{"formula": "bare Mo(110)", "case": "surface Mo atom (bonded to 10 Mo, and to C of the adsorbate; level with the adsorbate-free surface's top heavy atom) beside intact adsorbed Ta(NMe2)5, coverage 0.89 per nm²", "xc": "r2SCAN on r2SCAN+rVV10 geometries", "remark": "partly dissociated, with a bond stretched by over 18%; at best metastable, as a reacted form is lower", "Q_Bader of Mo (ground state) [e]": 0.05, "Bader charge on Mo in the core-hole state, including the charge of the hole [e]": -0.38}